DFT results

LAK on r²SCAN geometries run on amorphous oxide with a metal composition of In:Ga:Zn = 5:1:6, Zn atom (bonded to 4 O; 3.48 Å from the defect) at an O vacancy (charge 0; the missing O was bonded to 2 In and 1 Ga; nearest metals Ga at 1.5 Å, In at 1.8 Å, Zn at 3.2 Å, In at 3.3 Å and Zn at 3.4 Å) (remark: such values missed their lab check; a learned potential made the glass; includes a lasting rearrangement of the glass) finished: ⁶⁷Zn quadrupole coupling C_Q (eQV_zz/h) = -20.7 MHz